Computed values

AgCu5Sn2 in Pm, -1% biaxial strain in the (010) plane by PET-MAD-S 1.6 (machine-learned potential) -> volume per atom 15 A^3/atom
CaAgCoAs2 in I-4m2 by DFT (PBE) -> net spin moment 0.0 μB/atom
orthorhombic tungsten diphosphide, (100) biaxial strain, ε = +1% by DFT (PBEsol) -> D(E) averaged from about 0.2 eV below to about 0.2 eV above E_F 0.180 states/eV per atom
Zr4Cr3N7 in C2/m by MACE-MPA-0 (machine-learned potential) -> lowest optical phonon frequency at Γ (imaginary shown as negative) 107.3 1/cm